crystal, space group, method, "mean αL (r²SCAN, 300–1000 K) [×10⁻⁶ K⁻¹]", constant-volume thermal pressure coefficient at 300 K from the r2SCAN functional [MPa/K], average Grüneisen parameter at 300 K (r2SCAN), mean linear thermal expansion coefficient at 300 K from r2SCAN [×10⁻⁶ K⁻¹]
Mg2S3Zn, Cc, "r²SCAN+rVV10, quasi-harmonic to first order", 6.4, 1.07, 0.63, 5.4